DFT results

We ran r2SCAN + T-matrix and Boltzmann transport on the Cu_i defect in 3C-SiC (space group F-43m, #216) (charge state +1, free-carrier scattering neglected) (remark: this method missed its lab check on dopants that give free carriers; the defect's scattering is probably a little low; may not be converged in the phonon mesh) and found that its threshold defect concentration (lowering the lattice thermal conductivity at 300 K by 10%) is 2.6e+18 cm⁻³ and its threshold defect concentration (lowering the lattice thermal conductivity at 300 K by 50%) is 7.2e+19 cm⁻³.
When the Ti_i defect in diamond cubic Si (space group Fd-3m, #227) (+1 charge state with 3 unpaired e⁻, excluding scattering by free carriers) is calculated with PBEsol (partly with r2SCAN force constants) + T-matrix and Boltzmann transport (remark: the same calculation in r2SCAN missed its lab check on dopants that give free carriers; leaves out scattering by the defect's spin or reorientation), the threshold defect concentration (lowering the lattice thermal conductivity at 300 K by 10%) is 1.4e+19 cm⁻³ and the threshold defect concentration (lowering the lattice thermal conductivity at 300 K by 50%) is 2.1e+20 cm⁻³.